GGA-PBE run on Ga3 Ir2 Lu1 Mg2 (P-6m2, hexagonal) finished: volume = 18 Å³/atom